Calculated properties

According to PBEsol, the (100) facet of monoclinic ZnNi<sub>8</sub>Co<sub>2</sub> (#12) (12.2-Å-thick slab) has a magnetic moment of 0.72 μB per atom.

According to HSE06, the (010) facet of orthorhombic ZrSr<sub>2</sub>O<sub>4</sub> (#55) (5.1-Å-thick slab) has a surface energy of 1.21 J/m².